DFT results

pristine monoclinic ZrO2(-111), surface Zr atom (bonded to 6 O, and to Cl of the adsorbate; 1.3 Å below the adsorbate-free surface's top heavy atom; one of 2 alike) beside intact adsorbed BCl3, coverage 0.75 × 10¹⁴ cm⁻²
functional: r2SCAN+rVV10
distance from Zr to its nearest bonded O neighbour: 2.10 angstrom
d_max(Zr–O): 2.21 angstrom
Zr–Cl(ads) bond length: 2.75 angstrom